1. GeSnO2 [P4mm]: rVV10 hole mass (harmonic mean over directions) 1.121 m_e
2. Zr7P4O8 [P-1]: r2SCAN hole mass (harmonic mean over directions) 1.152 m_e
3. MnSiCO [Cm, No. 8], -0.75% biaxial strain in the (001) plane: PBE hole mass (harmonic mean over directions) 1.190 m_e, largest spin moment on one atom 4.036 μB, energy relative to the unstrained cell 1.471 meV/atom, mean in-plane stress, positive in tension -2.618 GPa
4. RbCsAu<sub>6</sub>S<sub>4</sub> [Cm, No. 8]: PBEsol (remark: doubtful) hole mass (harmonic mean over directions) 1.567 m_e
5. Pb2ZrTiO6 [Amm2], +2% uniaxial strain along [100]: LDA hole mass (harmonic mean over directions) 0.523 m_e, energy relative to the unstrained cell 2.863 meV/atom, uniaxial stress, positive in tension 3.633 GPa
6. GeSi<sub>2</sub>O<sub>6</sub> [C222, No. 21], +1% uniaxial strain along [010]: PBE (remark: doubtful) hole mass (harmonic mean over directions) 2.857 m_e
7. K<sub>3</sub>MoI<sub>6</sub> [Fm-3m, No. 225]: PBEsol hole mass (harmonic mean over directions) 1.987 m_e, largest spin moment on one atom 2.955 μB
8. ditantalum pentoxide (Ta<sub>2</sub>O<sub>5</sub>) [Pmmn, No. 59], -1% biaxial strain in the (100) plane: r²SCAN+D3(BJ) (remark: doubtful: the cell's symmetry or starting geometry may have kept it from a lower structure) hole mass (harmonic mean over directions) 2.169 m_e
9. cadmium(II) carbonate (CdCO<sub>3</sub>) [Pnma, No. 62]: rSCAN (remark: doubtful) hole mass (harmonic mean over directions) 2.181 m_e
10. Sr<sub>2</sub>BiTaO<sub>6</sub> [Pmm2, No. 25]: revPBE (remark: doubtful) hole mass (harmonic mean over directions) 1.165 m_e
11. Sc<sub>2</sub>AlGaO<sub>6</sub> [R3, No. 146]: PBEsol hole mass (harmonic mean over directions) 1.586 m_e
12. B<sub>5</sub>P<sub>3</sub>As<sub>2</sub> [R3m, No. 160], +3% biaxial strain in the (0001) plane: GFN1-xTB (tight binding) hole mass (harmonic mean over directions) 0.237 m_e, energy relative to the unstrained cell 26.52 meV/atom, mean in-plane stress, positive in tension 10.71 GPa